With DFT (r2SCAN), we obtain for a complex of Sb at a substitutional site and an interstitial O atom in diamond cubic Si (defect charge of +1) (remark: such values missed their lab check; one k-point can split like atoms by about 0.3 eV; the frozen core may make Si's shifts 10 to 20% too large) an initial-state ΔBE(Si 2p) vs. defect-free crystal (single atom at r = 1.4 Å from defect center) of 0.91 eV, an initial-state ΔBE(Si 2p) vs. defect-free crystal (single atom at r = 2.8 Å from defect center) of 0.56 eV, a mean Si 2p BE shift vs. defect-free bulk in the initial-state approximation (2 atoms 3.2 Å from the defect centre, lower-valued of 2 groups at this distance) of 0.14 eV, a silicon 2p initial-state chemical shift in binding energy, referenced to the perfect lattice and averaged over the 2 atoms in the higher-valued of 2 distinct sets lying 3.2 Å from the centre of the defect of 0.68 eV, an average change in silicon 2p binding energy from its perfect-crystal value for 2 atoms 3.7 Å from the defect center (initial-state approximation) of 0.09 eV and an initial-state Si 2p BE shift vs. pristine bulk (one atom at 3.8 Å from the defect center, lower-valued of 2 distinct environments there) of 0.35 eV.